DFT results

When a Ga atom (neighbours O at 1.82, 1.84, 1.84 and 1.87 Å; nearest metal Ga at 3.06 Å; 4.54 Å from the defect) at an O vacancy (charge +1; the missing O was bonded to 3 Ga; nearest metals Ga at 1.7 Å, Ga at 2.5 Å, Ga at 2.6 Å, Ga at 3.6 Å and Ga at 3.6 Å) in amorphous Ga₂O₃ is calculated with r²SCAN (remark: not checked against measurements; a learned potential made the glass; this method's Ga and In couplings were 30 to 70% too small in two measured radicals; the isotropic part lacks core polarization; this form is never the stable one in HSE06), the ⁶⁹Ga isotropic hyperfine coupling constant is 53.5 MHz, the smallest-magnitude ⁶⁹Ga A-tensor principal value is 51.3 MHz, the ⁶⁹Ga hyperfine coupling Ayy (intermediate-magnitude principal value) is 51.8 MHz and the largest-magnitude principal value of the ⁶⁹Ga hyperfine tensor is 57.3 MHz.
We ran PBEsol on HSE06 geometries on a vacancy of Hf next to a vacancy of O in HfZrO4 in Pc (polar orthorhombic phase, Hf and Zr in alternate (001) planes, charge -1, spin 1/2, on the O site with 2 Hf and 1 Zr at a mean 2.11 Å, about C1 symmetry, nucleus: Hf with 7 O at 2.06 to 2.25 Å, 3.82 Å from the atom with the most spin) (remark: this charge is never the stable one; the isotropic part lacks core polarization) and found that its Hf-177 isotropic HFCC is -7.50 MHz and its ¹⁷⁷Hf anisotropic hyperfine parameter b (A∥ = a + 2b) is 1.42 MHz.
When a C atom (in C2H5; bonded to 3 H and C) of the adsorbed product of the step ZnEt2 → ZnEt* + Et* on Ru(0001) with one hcp-bound O atom per four top-layer Ru atoms (2×2 periodicity) (adsorption density 0.99 nm⁻²) is calculated with RPBE ΔSCF on r2SCAN+rVV10 geometries (remark: its lab check passed, but had no case like this; the product may have lower forms), the C 1s XPS peak position on a Fermi-referenced binding-energy scale calibrated with one measured line is 284.35 eV.
When an O atom (bonded to 3 Ga; 3.18 Å from the defect) at interstitial H (charge -1; as H on metal; nearest metals Ga at 1.6 Å, Ga at 2.5 Å, In at 2.7 Å, Ga at 2.9 Å and Ga at 3.4 Å) in amorphous indium gallium zinc oxide with an atomic ratio of In:Ga:Zn = 1:4:1 is calculated with HSE06 on r2SCAN geometries (remark: such values missed their lab check; a learned potential made the glass; usually not the lowest form at this charge), the ¹⁷O quadrupole coupling constant (C_Q) is 5.64 MHz.
We ran rev-vdW-DF2 on the elementary step HCO* + * → CO* + H* on Ir(111) and found that its dTS(C-H), breaking bond is 1.18 Å, its modulus of the imaginary harmonic frequency of the transition structure on a rigid slab is 147 cm^-1, its net atomic Bader charges summed over the adsorbate in the transition state is -0.12 e and its ΔZPE‡ (forward) is -0.09 eV.
When an O atom (neighbours Ga at 1.90 Å (which has 3 O), In at 2.07 Å (5 O), In at 2.33 Å (6 O), In at 2.40 Å (5 O); 2.42 Å from the defect) at an O vacancy (charge 0; the missing O was bonded to 2 In and 1 Ga; nearest metals Ga at 1.6 Å, In at 1.8 Å, In at 1.9 Å, In at 3.1 Å and Ga at 3.3 Å) in amorphous In-Ga-Zn oxide (In:Ga:Zn = 4:2:3) is calculated with LAK on r2SCAN geometries (remark: such values missed their lab check; a learned potential made the glass), the ¹⁷O quadrupole coupling constant (C_Q) is 3.62 MHz and the quadrupolar asymmetry is 0.83.
When a surface Mo atom (bonded to 10 Mo, and to Mo and Cl of the adsorbate; level with the adsorbate-free surface's top heavy atom; one of 3 alike) beside the adsorbed product of the step MoCl4* → MoCl3* + Cl* (earlier: MoCl5 dissociates at its bond to Cl) on clean Mo(110) (adsorption density 0.89 nm⁻²) is calculated with PBEsol ΔSCF on r2SCAN+rVV10 geometries (remark: its lab check passed, but had no case like this; the product may have lower forms), the Mo 3d5/2 XPS peak position on a Fermi-referenced binding-energy scale calibrated with one measured line is 227.76 eV and the Mo 3d5/2 BE shift from the substrate signal is -0.14 eV.
When the aqueous cleavage of the Si-C bond of Si(OH)3-C(SiH3)3 (a cluster model of SiC or SiCO) by acid hydrolysis with H3O⁺ (3 further explicit waters, etchant at 1 mol/L, associative path) is calculated with ωB97M-V/SMD//B3LYP-D4 (remark: this method missed its lab check; probably too high, as the hydronium must stay beside the bond), the gas-phase electronic component of the free-energy barrier at 25 °C is 246.1 kJ mol⁻¹, the continuum solvation contribution to the Gibbs energy of activation at 25 °C is -137.3 kJ mol⁻¹, the zero-point component ΔE_ZPE of the Gibbs activation energy at 25 °C is 9.8 kJ mol⁻¹, the thermal enthalpy contribution to ΔG‡ at 25 °C is -5.5 kJ mol⁻¹ and the −TΔ‡S (25 °C) is 63.4 kJ mol⁻¹.
When gaseous IrH⁺ (quartet, cation of: iridium monohydride) is calculated with PBE0-D3(BJ)//ωB97X-D3(BJ) (remark: the doublet is spin-contaminated, so the true gap may differ much), the relative electronic energy of the doublet state (quartet = 0) is 0.44 eV.
When an N atom (bonded to 2 N) of intact adsorbed benzotriazole on dried amorphous SiO2, with strained, exposed Si and 1.4 free OH per nm² (coverage 0.69 per nm²) is calculated with r2SCAN+rVV10 (remark: one small patch, and a learned potential made the glass; the surface is metastable, as it has a lower form), the length of the shortest nitrogen–nitrogen bond is 1.30 Å, the longest N–N bond length is 1.33 Å and the height along the surface normal, measured from the adsorbate-free slab's topmost heavy atom is 0.8 Å.
When an O atom (bonded to 1 Ga and 2 Zn; 3.52 Å from the defect) at an O vacancy holding one H (charge +1; as H on metal; the missing O was bonded to 4 Zn; nearest metals Zn at 1.8 Å, Zn at 1.9 Å, Zn at 1.9 Å, Zn at 2.7 Å and Ga at 3.8 Å) in Ga-Zn-O in the amorphous phase (Ga:Zn at. ratio 1:5) is calculated with HSE06 on r2SCAN geometries (remark: such values missed their lab check; a learned potential made the glass), the ¹⁷O quadrupole coupling constant (C_Q) is -4.50 MHz.
When an In atom (neighbours O at 2.03, 2.04, 2.20 and 2.22 Å; nearest metal In at 3.27 Å; 2.3 Å from the defect) at an O vacancy (charge +2; the missing O was bonded to 3 In; nearest metals In at 2.2 Å, In at 2.3 Å, In at 2.6 Å, Ga at 3.3 Å and Zn at 3.7 Å) in reduced-density amorphous InGaZnO₄ (ρ = 4.75 g cm⁻³) is calculated with r²SCAN (remark: such values missed their lab check, which had only other elements; a learned potential made the glass; includes a lasting rearrangement of the glass), the quadrupole coupling constant C_Q of ¹¹⁵In is -434 MHz and the quadrupolar asymmetry is 0.56.
When the band of the bend of SiH bonded to two Ge (mixed with the bend of H bonded to two Si; the lower in wavenumber of 2 such; one mode per cell) at the reacting site after the step H* + H* → H2(g) (with both atoms from the first of two neighbouring top atoms that aren't dimerised (SiH-H and SiH-H); each site atom also has an outer H) on H-covered Ge(001)-2×1, with its top layer of Si (2.6 nm² per periodic cell) is calculated with rev-vdW-DF2 (remark: not checked against measurements; the product may have lower forms), the infrared intensity per cell for polarization perpendicular to the surface is 0.0 km/mol.
We ran r²SCAN on a Pt-for-Zn substitution in zincite (zinc oxide) and found that its Q_Bader(Pt), q = +3 is 1.55 e, its Q_Bader(Pt), q = 0 is 0.72 e and its Q_Bader(Pt), q = -1 is 0.34 e.
When the gas-phase dissociative electron attachment e⁻ + InH2(OMe) → InH(OMe)⁻ + H is calculated with ωB97M-V//ωB97X-D3(BJ) (remark: not checked against measurements), the minimum energy thermochemically required for the reaction at 0 K is 1.14 eV.
We ran r2SCAN+rVV10//rev-vdW-DF2 on the reaction Ti(N(CH3)2)4* → Ti(CH3NCH2)(N(CH3)2)3* + H* on Si-terminated C54-TiSi2(111) (remark: the same calculation in rev-vdW-DF2 missed its lab check; the barrier may be too low, as DFT didn't follow the whole path) and found that its reaction barrier measured from the adsorbed reactant is 1.32 eV and its apparent activation energy relative to the gas-phase reactant is -0.71 eV.
We ran B2GP-PLYP-D3(BJ)//ωB97X-D3(BJ) on the gas-phase dissociation SnCl2(NMe3) → SnCl(NMe3) + Cl (remark: not checked against measurements) and found that its bond cleavage energy at 0 K is 4.15 eV.
We ran r²SCAN on Mg-doped m-HfO₂ (P21/c), 3.12 cat% Mg, with 1.56% compensating O vacancies (-3% biaxial strain relative to the polar phase's (001) plane, lowest-energy orientation for this phase, one Hf₃₁MgO₆₃ SQS cell) (remark: not checked against measurements) and found that its ΔE relative to the polar Pca2_1 film is -50.6 meV per formula unit.
We ran r2SCAN with semicore states on an O atom (bonded to 4 In at 2.08 to 2.31 Å) in amorphous indium gallium zinc oxide with an atomic ratio of In:Ga:Zn = 4:1:1 (quenched structure 2, no defects) (remark: such values missed their lab check; a learned potential made the glass) and found that its ¹⁷O quadrupole coupling constant (C_Q) is -1.76 MHz.
We ran r2SCAN+rVV10 on the reaction Ru(PhEt)(Et-chd) → Ru(PhEt)* + Et-chd (Ru(PhEt)(Et-chd) = (1-ethyl-1,4-cyclohexadiene)(ethylbenzene)ruthenium) on amorphous Ta₂O₅ with 4.7×10¹⁴ OH/cm² (in-plane cell area 1.27 nm²) (remark: this method missed its lab check on barriers; a lower path may exist; a structure isn't fully relaxed; one patch of a glass that a learned potential made; the saddle may be that of another motion; the slab has a lower form) and found that its activation barrier relative to the adsorbed state is 2.66 eV and its apparent barrier (transition state vs. separated reactants) is 1.19 eV.
When Si–O bond cleavage in SiF₃-OSiH₃ (a cluster model of SiO₂) by HCl in aqueous solution (extra explicit H2O: 3, etchant: 1 mol/L, preassociated, mechanism: associative) is calculated with r2SCAN-D4/SMD//B3LYP-D4 (remark: this method missed its lab check; the change with temperature is unreliable), the log10(k_Eyring/s⁻¹) per bond at 80 °C with 1 mol/L pre-associated etchant is -0.3.
We ran r2SCAN+rVV10 on a neutral Al atom on Si's site in H-covered 4H-SiC(000-1) (0.98 nm² cell) and found that its mean Al–host bond length with Al one atomic layer below the topmost layer is 1.98 Å, its mean length of the Al atom's bonds to the host (in the fourth atomic layer) is 1.98 Å and its d_avg of the Al–host bonds with Al in atomic layer 6 is 1.98 Å.
When the transfer of one hydrogen atom from adsorbed MoO₂(NH₃)Br₂ to the Mo/N-terminated β-Mo₂N(001) surface to leave adsorbed MoO₂(NH₂)Br₂ is calculated with harmonic transition-state theory on r2SCAN+rVV10//rev-vdW-DF2 (remark: the same calculation in rev-vdW-DF2 missed its lab check on barriers; a much lower path may exist), the log10 of the rate constant of the forward reaction in s⁻¹ at 200 °C is -8.1, the log10 of the rate constant of the forward reaction in s⁻¹ at 300 °C is -4.5, the log10 of the rate constant of the forward reaction in s⁻¹ at 400 °C is -1.9 and the base-10 logarithm of the per-site reverse rate constant in s⁻¹ at 300 °C and unit coverages is -3.2.
We ran a collision-limit estimate on ωB97M(2)//PBE0-D3(BJ) on the gas-phase reaction GaH2F → GaH2 + F (remark: not checked against measurements) and found that its upper-limit estimate of log10(k∞ / s⁻¹) at T = 200 °C is -44.4, its upper-limit estimate of log10(k∞ / s⁻¹) at T = 300 °C is -33.7 and its upper-limit estimate of log10(k∞ / s⁻¹) at T = 400 °C is -26.2.
When the aqueous equilibrium [Au(H2O)2]⁺ + C2H4NO2⁻ ⇌ [Au(C2H4NO2)(H2O)] + H2O (ligand, in any protonation state: glycinate) is calculated with PBE0-D3(BJ)/SMD//B3LYP-D4 with no outer waters (remark: the same calculation in ωB97M-V/SMD missed its lab check; the method's mean absolute error on like measurements is 8.8 log units), the log stability constant (log₁₀ K) at 25 °C is 17.1.
When the reaction Si-Si + HF → Si-F + H-Si of one molecule with one Si-Si bond in silicon-rich hydrogenated amorphous silicon nitride (SiN:H) with 13% H (modelled as Si52N56H16) (at one 2.41 Å bond picked as typical, with the attacked Si bonded to 1 H, 2 N and 1 Si, and the leaving Si to 3 N and 1 Si at angles of 107°, 110° and 111° to the bond) is calculated with r2SCAN+rVV10 (remark: barely checked against measurements; the glass is a bond-switching model; other bonds change too; probably about 0.2 eV too low, to judge by coupled cluster on molecules), the transition-state energy relative to the gas-phase molecule and pristine glass is 1.46 eV and the activation energy relative to the molecule's lowest-energy state next to the bond is 1.56 eV.
We ran rev-vdW-DF2 on CH₃CN* + O* -> CH₂CN* + OH* on Cu (111) and found that its dTS(C-H), breaking bond is 1.58 Å, its forming H-O bond distance at the TS is 1.11 Å, its modulus of the imaginary harmonic frequency of the transition structure on a rigid slab is 240 cm^-1, its net atomic Bader charges summed over the adsorbate in the transition state is -1.07 e and its ΔZPE‡ (forward) is -0.13 eV.
When an adlayer of WCp on Si-terminated tetragonal WSi2(112) (1.24 nm² cell) is calculated with r2SCAN+rVV10//rev-vdW-DF2 (remark: not checked against measurements), the E_form per adsorbate (mean, 0.8 nm⁻², reference states W(s), CH₄(g), H₂(g)) is 4.37 eV, the E_form per adsorbate (mean, 1.6 nm⁻², reference states W(s), CH₄(g), H₂(g)) is 4.38 eV, the E_form per adsorbate (mean, 2.4 nm⁻², reference states W(s), CH₄(g), H₂(g)) is 4.45 eV, the E_form per adsorbate (mean, 3.2 nm⁻², reference states W(s), CH₄(g), H₂(g)) is 4.48 eV and the E_form per adsorbate (mean, 4.0 nm⁻², reference states W(s), CH₄(g), H₂(g)) is 5.08 eV.
We ran rev-vdW-DF2 on the reaction C2H2* → 2 CH* on Si-terminated PtSi(011) (axes b < a < c) (remark: this method missed its lab check; the surface itself rearranges) and found that its reaction barrier measured from the adsorbed reactant is 2.78 eV and its apparent activation energy relative to the gas-phase reactant is 0.49 eV.
When the unimolecular gas-phase decomposition of Ru(CO)(PH₃) to Ru(CO) + PH₃ is calculated with B2GP-PLYP-D3(BJ)//ωB97X-D3(BJ) (remark: not checked against measurements; a ground state's spin is unsure), the bond cleavage energy at 0 K is 1.38 eV.
When a Zn atom (neighbours O at 2.00, 2.01, 2.05 and 2.08 Å; H at 1.68 Å; nearest metal Zn at 2.80 Å; 1.68 Å from the defect) at interstitial H (charge 0; as H on metal; nearest metals Zn at 1.7 Å, Zn at 2.0 Å, Zn at 2.2 Å, Zn at 2.7 Å and Zn at 2.8 Å) in In-Zn-O in the amorphous phase (In:Zn at. ratio 1:3) is calculated with r²SCAN (remark: a learned potential made the glass; the structure isn't a minimum in HSE06; the isotropic part lacks core polarization; this form is never the stable one in HSE06), the isotropic HFCC of ⁶⁷Zn is -4.5 MHz, the smallest-magnitude ⁶⁷Zn A-tensor principal component is -6.5 MHz, the intermediate-magnitude principal value of the ⁶⁷Zn hyperfine tensor is 13.5 MHz and the largest-magnitude principal value of the ⁶⁷Zn hyperfine tensor is -20.5 MHz.
We ran r²SCAN on H hopping between interstitial positions in α-tungsten (path: the lowest for long-range travel) and found that its migration energy is 0.22 eV.